First-principles data

dried a-SiO2 slab with a free OH coverage of 1.4 nm⁻² and strained Si exposed at the surface, C atom (bonded to 3 H and C) of intact adsorbed Si(nPr)(OMe)3, θ = 0.69 nm⁻² by r2SCAN on r2SCAN+rVV10 geometries (remark: one small patch, and a learned potential made the glass; the surface is metastable, as it has a lower form) => Bader atomic charge q(C) in the electronic ground state 0.03 e, atoms-in-molecules (AIM) charge on C with the core vacancy present and its charge counted -1.10 e, Bader electrons gained by the adsorbate upon core-hole creation (overestimates the charge transfer) 0.07
Ru(0001), with a quarter layer of O in hcp hollows (2×2), C atom (bonded to 3 H and Hf, and to Ru of the surface) of intact adsorbed HfCp2Me2, coverage 0.99 per nm² by r2SCAN on r2SCAN+rVV10 geometries (remark: at best metastable, as a reacted form is lower) => Bader atomic charge q(C) in the electronic ground state -0.47 e, atoms-in-molecules (AIM) charge on C with the core vacancy present and its charge counted -1.29 e, Bader electrons gained by the adsorbate upon core-hole creation (overestimates the charge transfer) 0.59
bare Mo(110) surface, C atom (in C8H10O2Ru; bonded to 3 C and Ru; one of 2 alike) of reacted tricarbonyl(2,3-dimethylbutadiene)ruthenium (split into C8H10O2Ru (on Mo) and CO (on Mo)), θ = 0.89 nm⁻² by r2SCAN on r2SCAN+rVV10 geometries (remark: other products may be lower) => Bader atomic charge q(C) in the electronic ground state -0.07 e, highest minus lowest initial-state C 1s core-level shift (CLS) among like atoms 0.12 eV
β-Si3N4 (0001) surface without adsorbates, C atom (in CH3; bonded to 3 H, and to Si of the surface; one of 3 alike) of reacted GaMe3 (split into Ga (on N) and 3 × CH3 (on Si)), θ = 0.67 nm⁻² by r2SCAN on r2SCAN+rVV10 geometries (remark: the surface is metastable, as it has a lower form; other products may be lower) => Bader atomic charge q(C) in the electronic ground state -0.70 e, atoms-in-molecules (AIM) charge on C with the core vacancy present and its charge counted -1.40 e, Bader electrons gained by the adsorbate upon core-hole creation (overestimates the charge transfer) 0.27
bare Ir(111) surface, C atom (in C14H17Ru; bonded to 3 C and Ru) of reacted Ru(EtCp)2 (split into C14H17Ru (on Ir) and H (on Ir)), θ = 0.98 nm⁻² by r2SCAN on r2SCAN+rVV10 geometries (remark: other products may be lower) => Bader atomic charge q(C) in the electronic ground state -0.13 e, atoms-in-molecules (AIM) charge on C with the core vacancy present and its charge counted -1.19 e, Bader electrons gained by the adsorbate upon core-hole creation (overestimates the charge transfer) 0.86
Si(100)-(2×1) with the dangling bond of every dimer atom saturated by one Cl, C atom (in CF2; bonded to 2 F, and to 2 Si of the surface) of reacted CF2 (inserted into a surface Si-Si bond), θ = 0.85 nm⁻² by r2SCAN on r2SCAN+rVV10 geometries (remark: other products may be lower) => Bader atomic charge q(C) in the electronic ground state -0.05 e, atoms-in-molecules (AIM) charge on C with the core vacancy present and its charge counted -0.28 e, Bader electrons gained by the adsorbate upon core-hole creation (overestimates the charge transfer) 0.52
bare, unpassivated (-111) surface of the monoclinic polymorph of HfO2, C atom (in C6H16NSi; bonded to 3 H and C; one of 4 alike) of reacted SiH3(NiPr2) (split into C6H16NSi (on O) and H (on Hf)), θ = 0.76 nm⁻² by r2SCAN on r2SCAN+rVV10 geometries (remark: other products may be lower) => Bader atomic charge q(C) in the electronic ground state 0.02 e, atoms-in-molecules (AIM) charge on C with the core vacancy present and its charge counted -1.09 e, Bader electrons gained by the adsorbate upon core-hole creation (overestimates the charge transfer) 0.09, highest minus lowest initial-state C 1s core-level shift (CLS) among like atoms 0.26 eV
corundum (aluminium oxide), C on the O site complexed with a vacancy on the O sublattice (C_O–V_O), charge 0, atom: C with 4 Al at 1.87 to 1.99 Å, part of the defect by r2SCAN => ground-state q_Bader(C) -2.81 e